First-principles data

rhombohedral Mn2Ni4MgGa (space group R-3m) / MACE-MPA-0 (machine-learned potential) (remark: without LO-TO splitting) / highest Γ-point phonon frequency 325 cm⁻¹